Zr2AgSi (P4/mmm, no. 123) / DFT-r2SCAN / theoretical bandgap: 0.0 eV